We ran rev-vdW-DF2//r2SCAN+rVV10 on H$_{2}$O on dried a-SiO$_{2}$, free OH density 1.4 × 10¹⁴ cm⁻², with strained, exposed Si (molecular adsorbate, areal density 0.69 nm⁻²) (remark: the same calculation in r2SCAN+rVV10 missed its lab check; one small patch, and a learned potential made the glass; the surface is metastable, as it has a lower form; at best metastable, as a reacted form is lower in r2SCAN+rVV10) and found that its electronic adsorption energy ΔE$_{ads}$, exothermic negative is -0.97 eV.
We ran CCSD(T)//PBE0-D3(BJ) on the gas-phase reaction SnH3(NMe2) → SnH2 + HNMe2 (remark: not checked against measurements) and found that its one-step enthalpic barrier at 298 K is 180.7 kJ mol⁻¹.
When a free-standing 0.65 nm diameter [110] nanowire of TaP (space group I41md) (10 atoms per repeat, as Ta5P5) is calculated with RPBE on rescaled r2SCAN geometries (remark: not checked against measurements; partly reconstructed from the ideal cut), the energy per atom relative to the bulk crystal at 0 K is 0.841 eV/atom and the (E − E$_{bulk}$)/A at 0 K (A the nominal surface area) is 1.38 J/m2.
We ran RPBE-D3//r2SCAN+rVV10 on Si(OEt)4 adsorbed on Si0.5Ge0.5(100)-(2×1), with one Cl on each dimer atom (coverage 0.82 per nm², intact) (remark: not checked against measurements; one random arrangement of the alloy) and found that its electronic adsorption energy ΔE$_{ads}$, exothermic negative is -0.56 eV.